Formula	Symmetry	Case	expt.	Method	Remark	Result
antiperovskite Ca3SbN(211)	-	-	-	r2SCAN+rVV10	-	surface energy 1.21 J/m²
RuPrGe	P4/nmm	-	-	r²SCAN	-	volume 21.6 Å³ per atom
PdCeP	P63/mmc	-	-	r2SCAN+rVV10	-	net magnetic moment 0.00 μB per atom
LaN2	I4/mcm	-	-	PBE	-	volume 14.3 Å³ per atom
Hg4Nb2Ta8C5	P-3m1	-	-	r²SCAN	-	formation energy -0.51 eV per atom
IrPS	Pca21	-	-	r²SCAN	-	net magnetic moment 0.00 μB per atom
K2Pt(NO2)3Cl3	P21/m	-	-	r2SCAN+rVV10	-	density 3.34 g/cm³; energy above competing phases 10 meV/atom; cohesive energy 3.83 eV/atom
TiZrBa2O6	Fm-3m	-	-	r2SCAN+rVV10	-	volume 13.6 Å³ per atom
ZrO2: monoclinic ZrO2 with 1 Nb added, and 1 O and 1 Zr removed, in charge state +1, structure 58686c	-	-	-	our DFT code (PBEsol)	-	energy from the start -0.13 eV
ScZrCN	P4/nmm	-	-	r²SCAN	-	formation energy -1.55 eV per atom
VNa3O4	I-42m	-	-	HSE06	-	calculated least direct gap 5.22 eV
LiMoO2	C2/m	-	-	r2SCAN+U	-	formation energy -2.06 eV per atom
SnCl4(011)	P21/c	-	-	r2SCAN+rVV10	-	surface energy 0.21 J/m²
NiAs-type CoAs	-	-	CoAs (Pnma): formation enthalpy = -40.6 kJ/mol (298.15 K)	r²SCAN	-	formation energy -0.16 eV per atom
InNi2Th2(201)	P4/mbm	-	-	RPBE	-	adsorption energy of N by RPBE -1.42 eV
Y3O4Br	Cmcm	-	-	r²SCAN	-	volume 17.3 Å³ per atom
MgTe, doped with 10^17.65 cm⁻³ Na, grown at 325 °C with anion share 1	-	-	-	our DFT code (r2SCAN)	-	log10 of the holes per cm³ 15.74; log10 of the solubility per cm³ 16.09; supersaturation 0.131 eV
Te–Ga pair in 2 µm thick Si doped to 1.2 × 10¹⁵ cm⁻³	-	-	-	VASP (PBE, full mesh)	-	first level above the valence edge 0.878 eV; last level's depth under the conduction edge 0.276 eV; log10 of the dark current -20.3 A/cm²
Ac2(AsO3)(AsO4)	Pm	-	-	G0W0@r2SCAN	-	least direct gap by G0W0 from r2SCAN 5.75 eV; excess of the least direct gap over the band gap by G0W0 from r2SCAN 0.20 eV
Sn2EuP2	P-3m1	-	-	r²SCAN	the magnetic order is undecided	net magnetic moment 0.00 μB per atom
+1% strained Pt/Re/Rh(111) at 150 °C	-	-	-	our DFT code (PBE)	-	d-band centre -3.13 eV; lowest exchange energy with the second layer 0.44 eV; CO adsorption energy -1.39 eV; M-CO stretch of atop CO 475 cm⁻¹; C-O stretch of atop CO 2067 cm⁻¹
IrNi3Nd2P4	P-4m2	-	-	r²SCAN	4f moments left out; the magnetic order is undecided	largest atomic moment 0.24 μB; magnetisation 0.00 T; size of the spin polarisation at Fermi level 0.0 %; lead of parallel spins over the best other order -1 meV per magnetic atom
BaRu2B2	I4/mmm	(001) surface	-	r²SCAN	-	surface energy 0.77 J/m²
LiGaTiS4	I-4	(100) surface	-	r²SCAN	-	semilocal ionisation energy 7.37 eV; semilocal electron affinity 5.67 eV